Task: estimate the hybrid DFT (HSE06) result for Fe on the Si site in zinc-blende SiGe (space group F4̄3m) (an ordered alloy, charge -2, spin 2, about Td symmetry, nucleus: Fe with 4 Ge at 2.43 Å, part of the defect and with the most spin) (remark: transition-metal guests' couplings missed their lab check; the orbital term is left out, and may be large).
Answer: principal ⁵⁷Fe hyperfine value (smallest in size) -7.79 MHz, principal ⁵⁷Fe hyperfine value (middle in size) -7.79 MHz, principal ⁵⁷Fe hyperfine value (largest in size) -7.79 MHz and core-polarization part of the isotropic ⁵⁷Fe hyperfine coupling -29.3 MHz

Q: What does hybrid DFT (HSE06) give for a defect pair of Fe on the Ga site and S on the O site in β-Ga₂O₃ (charge 0, spin 5/2, on the O site with 3 Ga at a mean 1.91 Å and the Ga site with 6 O at a mean 2.00 Å, about C1 symmetry, nucleus: Fe with 5 O at 1.94 to 2.15 Å and 1 S at 2.31 Å, part of the defect and with the most spin) (remark: transition-metal guests' couplings missed their lab check; the orbital term is left out, and may be large)?
A: The principal ⁵⁷Fe hyperfine value (smallest in size) is -19.6 MHz, the principal ⁵⁷Fe hyperfine value (middle in size) is -19.7 MHz, the principal ⁵⁷Fe hyperfine value (largest in size) is -20.8 MHz and the core-polarization part of the isotropic ⁵⁷Fe hyperfine coupling is -29.4 MHz.

Task: estimate the hybrid DFT (HSE06) result for Au on Si's site next to interstitial Fe in diamond cubic Si (space group Fd-3m) (charge 0, spin 3/2, about Cs symmetry, nucleus: Fe with 9 Si at 2.40 to 2.91 Å and 1 Au at 2.56 Å, part of the defect and with the most spin) (remark: transition-metal guests' couplings missed their lab check; the orbital term is left out, and may be large).
Answer: principal ⁵⁷Fe hyperfine value (smallest in size) -3.05 MHz, principal ⁵⁷Fe hyperfine value (middle in size) -11.1 MHz, principal ⁵⁷Fe hyperfine value (largest in size) -11.7 MHz and core-polarization part of the isotropic ⁵⁷Fe hyperfine coupling -31.5 MHz